Computed values

Formula & Case & Theory & Remark & Thermodynamic energy threshold E$_{thr}$ at 0 K [eV] \\
\hline
reaction AuCl$_2$(g) + e⁻ → AuCl⁺(g) + Cl(g) + 2e⁻ & - & r²SCAN-D4//ωB97X-D3(BJ) & not checked against measurements & 13.29 \\
gas-phase dissociative ionization e⁻ + AlCl3(py) → AlCl2(py)⁺ + Cl + 2 e⁻ & py: pyridine & B2GP-PLYP-D3(BJ)//ωB97X-D3(BJ) & not checked against measurements & 10.77 \\
the gas-phase ion-pair formation e⁻ + SBr2 → SBr⁺ + Br⁻ + e⁻ & - & B2GP-PLYP-D3(BJ)//ωB97X-D3(BJ) & not checked against measurements & 8.05 \\
gas-phase dissociative ionization e⁻ + SiHMe2 → SiMe2⁺ + H + 2 e⁻ & - & ωB97M-V//ωB97X-D3(BJ) & not checked against measurements & 10.42 \\
gas-phase dissociative ionization e⁻ + Ta(NtBu)Br2 → TaBr2⁺ + NtBu + 2 e⁻ & - & ωB97M-V//ωB97X-D3(BJ) & not checked against measurements & 13.75 \\
gas-phase ion-pair formation e⁻ + Ru(iPrCp)2 → Ru(iPrCp)⁺ + iPrCp⁻ + e⁻ & - & r²SCAN-D4//ωB97X-D3(BJ) & not checked against measurements & 9.72 \\
process ZnHI(g) + e⁻ → ZnH(g) + I⁺(g) + 2e⁻ & - & ωB97M-V//ωB97X-D3(BJ) & not checked against measurements & 13.68 \\
gas-phase ion-pair formation e⁻ + InMe2(GeH3) → InMe(GeH3)⁺ + CH3⁻ + e⁻ & - & CCSD(T)//ωB97X-D3(BJ) & not checked against measurements & 8.56 \\